the gas-phase reaction Hf(CH3)2Cp2 + HOSiH2OSiH2OH → Hf(OSiH2OSiH2OH)(CH3)Cp2 + CH4 (path: direct proton transfer from the second OH; second reactant: a molecular model of a pair of neighbouring silanols; surface modeled: silica) was studied in transition-state theory with Eckart tunneling on PW6B95-D3(BJ)//ωB97X-D3(BJ) (remark: not checked against measurements), where its decadic logarithm of the reaction rate constant in cm³ per molecule per second at 100 °C in the high-pressure limit equals -17.9, its decadic logarithm of the reaction rate constant in cm³ per molecule per second at 200 °C in the high-pressure limit equals -17.9, its decadic logarithm of the reaction rate constant in cm³ per molecule per second at 300 °C in the high-pressure limit equals -17.9 and its decadic logarithm of the reaction rate constant in cm³ per molecule per second at 400 °C in the high-pressure limit equals -17.8. the gas-phase protolysis Ru(CH3)Cp(CO)2 + CH3OH → Ru(CH3O)(CH3)(CO)2 + CpH was studied in transition-state theory with Eckart tunneling on r2SCAN-D4//ωB97X-D3(BJ) (remark: the same calculation in ωB97M-V missed its lab check on rates), where its decadic logarithm of the reaction rate constant in cm³ per molecule per second at 100 °C in the high-pressure limit equals -28.7, its decadic logarithm of the reaction rate constant in cm³ per molecule per second at 200 °C in the high-pressure limit equals -25.3, its decadic logarithm of the reaction rate constant in cm³ per molecule per second at 300 °C in the high-pressure limit equals -23.3 and its decadic logarithm of the reaction rate constant in cm³ per molecule per second at 400 °C in the high-pressure limit equals -21.9. Within transition-state theory with Eckart tunneling on r2SCAN-D4//ωB97X-D3(BJ), IrCl(CO)3 + CH3OH → IrH(CH3O)Cl(CO)3 (gas phase, oxidative addition) (remark: the same calculation in ωB97M-V missed its lab check on rates; may be far slower at low pressure) is found to have a decadic logarithm of the reaction rate constant in cm³ per molecule per second at 100 °C in the high-pressure limit of -34.6, a decadic logarithm of the reaction rate constant in cm³ per molecule per second at 200 °C in the high-pressure limit of -30.3, a decadic logarithm of the reaction rate constant in cm³ per molecule per second at 300 °C in the high-pressure limit of -27.5 and a decadic logarithm of the reaction rate constant in cm³ per molecule per second at 400 °C in the high-pressure limit of -25.4. Within transition-state theory with Eckart tunneling on PBE0-D3(BJ)//ωB97X-D3(BJ), the gas-phase protolysis SiH3N(CH3)2 + CH3CH(CH3)OH → SiH2(N(CH3)2)(OCH(CH3)2) + H2 (remark: the same calculation in ωB97M-V missed its lab check on rates) is found to have a decadic logarithm of the reaction rate constant in cm³ per molecule per second at 100 °C in the high-pressure limit of -29.7, a decadic logarithm of the reaction rate constant in cm³ per molecule per second at 200 °C in the high-pressure limit of -26.9, a decadic logarithm of the reaction rate constant in cm³ per molecule per second at 300 °C in the high-pressure limit of -25.1 and a decadic logarithm of the reaction rate constant in cm³ per molecule per second at 400 °C in the high-pressure limit of -23.7. Within transition-state theory with Eckart tunneling on PBE0-D3(BJ)//ωB97X-D3(BJ), the gas-phase abstraction Ru(cod)(CO)3 + O → Ru(cyclo[CH2CH2CHCHCH2CHCHCH])(CO)3 + OH (cod: 1,5-cyclooctadiene) (remark: not checked against measurements; in ωB97M-V at 300 °C it's limited by collisions, so only an upper bound; overstated, as the saddle lies below the reactants; the pair may be trapped as a complex) is found to have a decadic logarithm of the reaction rate constant in cm³ per molecule per second at 100 °C in the high-pressure limit of -9.2, a decadic logarithm of the reaction rate constant in cm³ per molecule per second at 200 °C in the high-pressure limit of -9.2, a decadic logarithm of the reaction rate constant in cm³ per molecule per second at 300 °C in the high-pressure limit of -9.2 and a decadic logarithm of the reaction rate constant in cm³ per molecule per second at 400 °C in the high-pressure limit of -9.1. Within transition-state theory with Eckart tunneling on PW6B95-D3(BJ)//ωB97X-D3(BJ), SiBr(CH3)3 + Al(CH3)3 → Si(CH3)4 + Al(CH3)2Br (gas-phase ligand exchange) (remark: not checked against measurements) is found to have a decadic logarithm of the reaction rate constant in cm³ per molecule per second at 100 °C in the high-pressure limit of -27.3, a decadic logarithm of the reaction rate constant in cm³ per molecule per second at 200 °C in the high-pressure limit of -24.8, a decadic logarithm of the reaction rate constant in cm³ per molecule per second at 300 °C in the high-pressure limit of -23.1 and a decadic logarithm of the reaction rate constant in cm³ per molecule per second at 400 °C in the high-pressure limit of -21.9. the gas-phase reaction WH2Br3 + H2 → WH3Br2 + HBr was studied in transition-state theory with Eckart tunneling on r2SCAN-D4//ωB97X-D3(BJ) (remark: the same calculation in ωB97M-V missed its lab check on rates; strong spin-orbit coupling is left out), where its decadic logarithm of the reaction rate constant in cm³ per molecule per second at 100 °C in the high-pressure limit equals -27.0, its decadic logarithm of the reaction rate constant in cm³ per molecule per second at 200 °C in the high-pressure limit equals -23.8, its decadic logarithm of the reaction rate constant in cm³ per molecule per second at 300 °C in the high-pressure limit equals -21.7 and its decadic logarithm of the reaction rate constant in cm³ per molecule per second at 400 °C in the high-pressure limit equals -20.3. Within transition-state theory with Eckart tunneling on CCSD(T)//ωB97X-D3(BJ), the gas-phase ligand exchange SiHCl3 + SiF4 → SiCl3F + SiHF3 (remark: not checked against measurements) is found to have a decadic logarithm of the reaction rate constant in cm³ per molecule per second at 100 °C in the high-pressure limit of -43.0, a decadic logarithm of the reaction rate constant in cm³ per molecule per second at 200 °C in the high-pressure limit of -37.0, a decadic logarithm of the reaction rate constant in cm³ per molecule per second at 300 °C in the high-pressure limit of -33.0 and a decadic logarithm of the reaction rate constant in cm³ per molecule per second at 400 °C in the high-pressure limit of -30.1. the ligand-exchange reaction SiHCl3 + Si(CH3)3[N(CH3)2] → SiHCl2N(CH3)2 + SiCl(CH3)3 in the gas phase was studied in transition-state theory with Eckart tunneling on r2SCAN-D4//ωB97X-D3(BJ) (remark: not checked against measurements; part of the path wasn't followed, so the barrier may be higher), where its decadic logarithm of the reaction rate constant in cm³ per molecule per second at 100 °C in the high-pressure limit equals -30.5, its decadic logarithm of the reaction rate constant in cm³ per molecule per second at 200 °C in the high-pressure limit equals -27.6, its decadic logarithm of the reaction rate constant in cm³ per molecule per second at 300 °C in the high-pressure limit equals -25.8 and its decadic logarithm of the reaction rate constant in cm³ per molecule per second at 400 °C in the high-pressure limit equals -24.4. Within transition-state theory with Eckart tunneling on r2SCAN-D4//ωB97X-D3(BJ) (ωB97X-V for some structures), NiCl2 + SiH2Cl2 → NiHCl + SiHCl3 (gas-phase ligand exchange) (remark: not checked against measurements) is found to have a decadic logarithm of the reaction rate constant in cm³ per molecule per second at 100 °C in the high-pressure limit of -18.8, a decadic logarithm of the reaction rate constant in cm³ per molecule per second at 200 °C in the high-pressure limit of -17.7, a decadic logarithm of the reaction rate constant in cm³ per molecule per second at 300 °C in the high-pressure limit of -17.0 and a decadic logarithm of the reaction rate constant in cm³ per molecule per second at 400 °C in the high-pressure limit of -16.5. MoO(CH3)Cl3 + Al(CH3)3 → MoO(CH3)2Cl2 + Al(CH3)2Cl (gas-phase ligand exchange) was studied in transition-state theory with Eckart tunneling on r2SCAN-D4//ωB97X-D3(BJ) (remark: not checked against measurements; overstated, as the saddle lies below the reactants), where its decadic logarithm of the reaction rate constant in cm³ per molecule per second at 100 °C in the high-pressure limit equals -13.8, its decadic logarithm of the reaction rate constant in cm³ per molecule per second at 200 °C in the high-pressure limit equals -14.2, its decadic logarithm of the reaction rate constant in cm³ per molecule per second at 300 °C in the high-pressure limit equals -14.5 and its decadic logarithm of the reaction rate constant in cm³ per molecule per second at 400 °C in the high-pressure limit equals -14.6. Within transition-state theory with Eckart tunneling on CCSD(T)//ωB97X-D3(BJ), the gas-phase reaction SiHCl2OCH3 + CH3OH → SiHCl(OCH3)2 + HCl (remark: the same calculation in ωB97M-V missed its lab check on rates; part of the path wasn't followed, so the barrier may be higher) is found to have a decadic logarithm of the reaction rate constant in cm³ per molecule per second at 100 °C in the high-pressure limit of -22.3, a decadic logarithm of the reaction rate constant in cm³ per molecule per second at 200 °C in the high-pressure limit of -20.7, a decadic logarithm of the reaction rate constant in cm³ per molecule per second at 300 °C in the high-pressure limit of -19.6 and a decadic logarithm of the reaction rate constant in cm³ per molecule per second at 400 °C in the high-pressure limit of -18.9.